Within DFT (r2SCAN), NdCoGe₃ (space group I4mm) is found to have a Co–Ge nearest-neighbor distance of 2.27 Å and a Nd–Ge nearest-neighbor distance of 3.10 Å.
Within DFT (r2SCAN), PdPtCuAg (space group R3m) is found to have an imaginary part of the dielectric constant due to interband transitions at 3 eV of 11 and an imaginary part of the dielectric constant due to interband transitions at 5 eV of 5.1.
Co3O2F4 (space group P21/c) was studied in r2SCAN+U, where its effective mass of electrons equals 17.00 m0.
Cs₂TcCl₂F₄ (space group C2/m) was studied in r2SCAN+rVV10, where its net magnetic moment μ equals 0.00 Bohr magnetons per atom.
Within r2SCAN+U, Tl₂NiO₄ (space group Ima2) is found to have a mean Bader basin volume V_Bader of Tl of 15.1 Å³, a mean Bader basin volume V_Bader of Ni of 12.4 Å³ and a mean Bader basin volume V_Bader of O of 13.7 Å³.
Within r2SCAN+rVV10, CaAu2Bi2 (space group P21/m) is found to have a DOS at EF with SOC of 0.21 per eV per atom.
Within DFT (r2SCAN), Hf₆NiSb₂ (space group P6̄2m) is found to have an unscreened intraband plasma energy of 3.34 eV, a minimum principal-axis bare plasma energy ħω_p,min of 1.39 eV, a ħω of the lowest plasmon of 18.23 eV, a LSPR quality factor −ε′/ε″ (λ = 633 nm) of 0.01, an αs (opaque sample) of 46 % and a T_lum (film thickness 10 nm) of 26 %.
Pd6GeSb2 (space group P-62m) was studied in DFT (r2SCAN), where its mean Bader basin volume V_Bader of Pd equals 16.9 Å³, its mean Bader basin volume V_Bader of Ge equals 12.5 Å³ and its mean Bader basin volume V_Bader of Sb equals 18.3 Å³.
LiScGeO4 (space group Pnma) was studied in hybrid DFT (HSE06), where its theoretical minimum direct energy gap equals 5.96 eV and its theoretical band gap in the presence of spin-orbit coupling equals 5.96 eV.
Within r2SCAN+rVV10, Rb₃Sc₂Br₉ (space group P6₃/mmc) is found to have an electron occupation of the 4p subshell per rubidium atom of 6.0, a normalized first moment of the occupied Rb 4p projected density of states about the VBM of -9.46 eV, an electron occupation of the 3d subshell per scandium atom of 1.6, an electron occupation of the 4p subshell per bromine atom of 5.5 and a normalized first moment of the occupied Br 4p projected density of states about the VBM of -1.47 eV.
GdSc₃(BO₃)₄ (space group P1̄) was studied in r2SCAN shifted to the HSE06 gap, where its direct absorption edge (α = 1 μm⁻¹) equals 6.32 eV, its theoretical absorption onset relative to the band gap equals 0.18 eV, its direct absorption edge (α = 10 μm⁻¹) equals 6.76 eV, its absorption coefficient at 589 nm from direct transitions equals 0.00 per μm and its theoretical maximum power conversion efficiency of a 0.5 μm thick solar cell from direct absorption equals 0.0 %.
Within DFT (r2SCAN), CeRhAl (space group Pnma) is found to have a Drude plasma energy ħΩ_p of 1.88 eV, a root-mean-square Fermi velocity of 1.54 ×10⁵ m/s, an electrical resistivity times electron MFP of 25.3 ×10⁻¹⁶ Ω m², a lowest free-carrier plasma energy of 1.38 eV, a max. plasma freq. of 2.52 eV and a ρλ along the most favorable axis of 15.1 ×10⁻¹⁶ Ω m².